Calculated properties

## baddeleyite-type HfO2, O-site vacancy complexed with Si substituting for Hf, most stable geometry for each charge state
DD-r2SCAN results
remark: not checked against measurements
relaxation volume for q = -1, EF at the VBM: 4.9 Å3
V_rel (q = -1, EF = CBM): 3.6 Å3

## Si, substitutional N complexed with substitutional Ge, most stable geometry for each charge state
DFT (r2SCAN) results
V_rel (q = 0): -17.2 Å3
slope of the defect formation energy versus biaxial strain in the (001) plane (tensile positive) for charge state 0: 132 meV/%
minimum ∂E_form/∂ε over orientations, uniaxial tension along [110] with lateral relaxation, charge state 0: 6 meV/%
strain sensitivity of the defect formation energy under [110] uniaxial tensile stress, signed maximum over orientations (q = 0): 118 meV/%

## 4H-SiC, O substituting for C complexed with N substituting for C, most stable geometry for each charge state
DFT (r2SCAN) results
remark: the pair may not be bound; not checked against measurements
relaxation volume for q = +2, EF at the VBM: -0.8 Å3
V_rel (q = +2, EF = CBM): -0.1 Å3
dE_f/dε_∥ ((001) biaxial strain, tension positive, charge state +2, EF = E_VBM): -108 meV/%
strain sensitivity of the defect formation energy under [100] uniaxial tensile stress, signed minimum over orientations (q = +2, Fermi level at VBM): -109 meV/%
max ∂E_form/∂ε for [100] uniaxial stress, tension positive, maximum taken over orientations, charge state q = +2, εF = VBM: 38 meV/%